Computed values

When HfZr6Ti5Fe2Se4 (Cm) is calculated with mBEEF (remark: doubtful: it includes the strain energy of another functional's geometry), the energy of mixing from Hf3Zr3FeSe2 and Zr3Ti3FeSe2 in the P31m structure is 8.884 meV/atom.
When PdIn₂ (#12) is calculated with optB88-vdW, the density of states within about 0.4 eV of the Fermi level is 0.381 states/eV per atom.